Simulation summary

formula & symmetry & system & method & remark & Y 3d XPS chemical shift vs. the equivalent site in the defect-free crystal [eV] & Y 3d binding energy minus its site-averaged value in the defect-free lattice [eV] \\
\hline
cubic Y2O3 & Ia-3 & Hf on Y's site, charge +1, on the Y site with 6 O at 2.25 to 2.33 Å, atom: Y with 6 O at 2.26 to 2.37 Å, 3.5 Å from the defect & HSE06 ΔSCF on r²SCAN geometries & such values missed their lab check, which had only other elements & 0.38 & 0.46 \\